* MgO, complex of Ti replacing Mg and the O vacancy, charge +1, spin 1/2, about C2v symmetry, nucleus: Mg with 5 O at 2.06 to 2.14 Å, 3.0 Å from the atom with the most spin, mean of 2 alike: DD-PBE0 on HSE06 geometries magnesium-25 quadrupole coupling constant eQV_zz/h 1.52 MHz, net spin within the atom's Voronoi cell -0.004 electrons